pristine Re(0001), surface Re atom (bonded to 9 Re, and to C and Si of the adsorbate; 0.1 Å above the adsorbate-free surface's top heavy atom) beside the adsorbed product of the step SiMe3(NMe2) → SiMe3* + NMe2*, surface concentration Γ = 0.95 nm⁻² by r2SCAN ΔSCF on r2SCAN+rVV10 geometries (remark: its lab check passed, but had no case like this; the product may have lower forms) -> binding energy of the Re 4f7/2 photoemission line (zero at the Fermi level, calibrated using one measured line) 40.39 eV, Re 4f7/2 core-level shift with respect to the substrate line -0.05 eV, initial-state component of the Re 4f7/2 binding energy shift with respect to the substrate line -0.01 eV, final-state contribution to the Re 4f7/2 core-level shift relative to the substrate peak -0.04 eV